| Compound | Space group | Case | Functional | Remark | Result |
|---|---|---|---|---|---|
| monoclinic HfO2 | P21/c | Cd on Hf's site, net spin 0 μB at charge 0 and 1 μB at charge -1 | HISS | a lower electronic state was found; one charge is never the lowest (negative U); such values missed their lab check | Franck–Condon energy E_FC in final charge state 0, from the ground-state geometry of initial charge state -1 3.15 eV |
| beta-Si3N4 | - | silicon-site tantalum (TaSi), net spin 0 μB at charge -1 and 1 μB at charge -2 | DD-r2SCAN | the spin is unsure; such values missed their lab check | Franck–Condon energy E_FC in final charge state -1, from the ground-state geometry of initial charge state -2 0.81 eV; Huang–Rhys factor in charge state -1, starting from the geometry of charge state -2 17; effective phonon energy ħΩ in charge state -1, along the -1/-2 configuration coordinate 38 meV; Franck–Condon energy E_FC in final charge state -2, from the ground-state geometry of initial charge state -1 0.78 eV; Huang–Rhys factor in charge state -2, starting from the geometry of charge state -1 16; effective phonon energy ħΩ in charge state -2, along the -1/-2 configuration coordinate 39 meV |